How well do first-principles methods describe calcite (CaCO3)?

Cohesive energy: calculated: r2SCAN+rVV10 6.17 eV/atom; DFT-PBE 6.1 eV/atom; diffusion Monte Carlo on cohesion (with LDA's fixed nodes) 5.98 eV/atom; DFT-r2SCAN 6.08 eV/atom | lab: 2850 kJ/mol, or 5.908 eV per atom (standard enthalpy of atomization)
Density: calculated: r2SCAN+rVV10 2.75 g/cm³; optB86b-vdW 2.72 g/cm³; DFT-PBEsol 2.725 g/cm³; DFT-HSE06 2.68 g/cm³; DFT-PBE 2.615 g/cm³; DFT-r2SCAN 2.71 g/cm³ | lab: 2.7 g/cm³ (calcite (Iceland spar), 290 K); 2.71 g/cm³ (calcite, 298 K); 2.72 g/cm³ (calcite, from specific gravity)
Debye temperature: calculated: DFT-r2SCAN 508 K; DFT-PBEsol 501.1 K | lab: 487 K (from elastic constants); 494.8 K (calcite, single crystal, 298 K, from elastic constants, Hill average from single-crystal elastic constants, ultrasonic pulse)
C12: calculated: vdW-DF-cx 62.3 GPa; DFT (LDA) 76.4 GPa; RPBE 48.1 GPa; optB86b-vdW 64.2 GPa; SCAN 72.2 GPa; AM05 58.3 GPa; LAK 68.2 GPa; rVV10 65.8 GPa; DFT-r2SCAN 65.8 GPa; PBE+D3 61.9 GPa; DFT-PBEsol 64.8 GPa; DFT-PBE 56.8 GPa; PBE0 61 GPa; DFT-HSE06 60.7 GPa | lab: 54.2 GPa (calcite, single crystal)
Shear modulus: calculated: r2SCAN+D4 33.8 GPa; DFT (LDA) 34.2 GPa; DFT-PBE 31.7 GPa; PBE+D3 32.6 GPa; DFT-HSE06 34.1 GPa; MS2 33.4 GPa; vdW-DF2 33.4 GPa; DFT-r2SCAN 33.7 GPa; PBE0 34.1 GPa; AM05 32.4 GPa; revPBE 30.3 GPa; B3LYP 34.3 GPa; vdW-DF-cx 32.5 GPa; DFT-PBEsol 32.59 GPa | lab: 32 GPa (calcite); 30.6 GPa (calcite, isotropic polycrystalline average)
C66: calculated: rev-vdW-DF2 47.1 GPa; DFT-PBEsol 45.6 GPa; PBE0 47 GPa; B3LYP 47.2 GPa; revTPSS 44.5 GPa; MS2 47.6 GPa; revPBE 41.1 GPa; DFT-PBE 43.7 GPa; rVV10 46.8 GPa; DFT-HSE06 46.9 GPa; vdW-DF3-opt2 47.5 GPa; r2SCAN+D3 47.5 GPa; DFT-r2SCAN 46.8 GPa; DFT (LDA) 49.4 GPa | lab: 43.3 GPa (calcite, single crystal)